monoclinic Ba2La2O5 [C2/m], in the unit cell of Ba2Y2O5 by MACE-MPA-0 (machine-learned potential) → lowest optical phonon at the zone centre (negative if imaginary) 93.21 cm⁻¹
orthorhombic LiSb3O4Cl2 [Amm2], (100) biaxial strain, ε = +3% by r2SCAN → lowest optical phonon at the zone centre (negative if imaginary) 56.82 cm⁻¹
orthorhombic TiMo2TaSi4 [Pmm2], +1.5% [010] uniaxial strain by PET-OMAD-S (machine-learned potential) → lowest optical phonon at the zone centre (negative if imaginary) 94.55 cm⁻¹
orthorhombic Sc3AlSi2 [Immm], applied [100]–[010] shear of +1.12% by PBEsol → lowest optical phonon at the zone centre (negative if imaginary) 150.2 cm⁻¹
hexagonal CsPbCO3F [P-6m2], (0001) biaxial strain, ε = +1.5% by PBEsol0 → lowest optical phonon at the zone centre (negative if imaginary) -45.58 cm⁻¹
tetragonal MoFe2Ni [P4/mmm], under an applied pressure of 2.5 GPa by PBEsol → lowest optical phonon at the zone centre (negative if imaginary) 166.5 cm⁻¹
tetragonal Mn2Mo [I4/mmm] by r2SCAN (remark: doubtful) → lowest optical phonon at the zone centre (negative if imaginary) 172.1 cm⁻¹
orthorhombic Ga5PSb4 [Imm2] by r2SCAN → lowest optical phonon at the zone centre (negative if imaginary) 52.11 cm⁻¹, mean lattice thermal conductivity at 300 K 17.41 W/(m K), mean lattice thermal conductivity at 300 K with a single isotope of each element 17.72 W/(m K)
rhombohedral Ga5N2As3 [R3m] by MACE-MPA-0 (machine-learned potential) → lowest optical phonon at the zone centre (negative if imaginary) 42.83 cm⁻¹
HfRu4Zn2Ge [P4/mmm] by PET-OMat-S (machine-learned potential) → lowest optical phonon at the zone centre (negative if imaginary) 82.81 cm⁻¹
rhombohedral BaSrAsI [R3m], (11-20) biaxial strain, ε = +1.6% by PBEsol → lowest optical phonon at the zone centre (negative if imaginary) 49.13 cm⁻¹
rhombohedral CdBe4S4Se [R3m] by r2SCAN → lowest optical phonon at the zone centre (negative if imaginary) 44.12 cm⁻¹
In4Sb3Bi [P-43m], +3% biaxial strain in the (001) plane by PBEsol → lowest optical phonon at the zone centre (negative if imaginary) 30.49 cm⁻¹
tetragonal GaAl4N2As3 [I-4m2] by PBEsol → lowest optical phonon at the zone centre (negative if imaginary) 61.51 cm⁻¹
hexagonal iron germanide, (10-10) biaxial strain, ε = -3% by PBEsol → lowest optical phonon at the zone centre (negative if imaginary) 123.7 cm⁻¹
cubic MgZnAl [F-43m] by GAM → lowest optical phonon at the zone centre (negative if imaginary) 233.2 cm⁻¹
BaLaCu2Bi2 [P-3m1] by SevenNet-0 (machine-learned potential) → lowest optical phonon at the zone centre (negative if imaginary) 35.92 cm⁻¹
Ba3Zn2As4 [C2/m] by MACE-MPA-0 (machine-learned potential) → lowest optical phonon at the zone centre (negative if imaginary) 61.72 cm⁻¹
HfNbSn [I4/mmm] by r2SCAN → lowest optical phonon at the zone centre (negative if imaginary) 68.13 cm⁻¹
trigonal Ga3AlAs2Sb2 [P3m1] by PBEsol → lowest optical phonon at the zone centre (negative if imaginary) 36.01 cm⁻¹
LiHfPtIn [F-43m] by PBEsol → lowest optical phonon at the zone centre (negative if imaginary) 138.9 cm⁻¹, mean electronic relative permittivity 16.95, long-wavelength refractive index (mean over directions) 4.117, birefringence (extraordinary less ordinary index) 0.000
trigonal BaSrCu2Si2 [P-3m1] by MACE-MPA-0 (machine-learned potential) → lowest optical phonon at the zone centre (negative if imaginary) 70.17 cm⁻¹
monoclinic NaY2AgSe4 [P2/m] by PET-OMAD-S+D3(BJ) (machine-learned potential) → lowest optical phonon at the zone centre (negative if imaginary) 11.55 cm⁻¹
orthorhombic MgSbS [Pmn21] by PBEsol → lowest optical phonon at the zone centre (negative if imaginary) 41.34 cm⁻¹
Ga8PAs3Sb4 [R3m] by PET-MAD-S 1.6 (machine-learned potential) → lowest optical phonon at the zone centre (negative if imaginary) 28.02 cm⁻¹, mean lattice thermal conductivity at 300 K 16.79 W/(m K), lattice thermal conductivity across the c axis at 300 K 19.35 W/(m K), lattice thermal conductivity along the c axis at 300 K 11.68 W/(m K), mean lattice thermal conductivity at 300 K with a single isotope of each element 17.10 W/(m K)
VRuCoSi3 [R3m] by HSE06 → lowest optical phonon at the zone centre (negative if imaginary) 165.5 cm⁻¹
tetragonal V3Cu2 [I4/mmm], under an applied pressure of 3 GPa by PBEsol → lowest optical phonon at the zone centre (negative if imaginary) 154.8 cm⁻¹
orthorhombic CaO2 (calcium peroxide) [Immm] by PBEsol → lowest optical phonon at the zone centre (negative if imaginary) 221.3 cm⁻¹, mean lattice thermal conductivity at 300 K 10.60 W/(m K), mean lattice thermal conductivity at 300 K with a single isotope of each element 10.68 W/(m K)
triclinic HgGaAlSeTe3 [P1] by PET-OMAD-S (machine-learned potential) → lowest optical phonon at the zone centre (negative if imaginary) 38.34 cm⁻¹
tetragonal B4P2NSb [P-4m2] by HISS → lowest optical phonon at the zone centre (negative if imaginary) -199.0 cm⁻¹
hexagonal Sc3GaN [P63/mmc] by PBEsol → lowest optical phonon at the zone centre (negative if imaginary) 98.96 cm⁻¹
tetragonal TaPtNi2 [I4/mmm] by MACE-MPA-0 (machine-learned potential) → lowest optical phonon at the zone centre (negative if imaginary) 103.3 cm⁻¹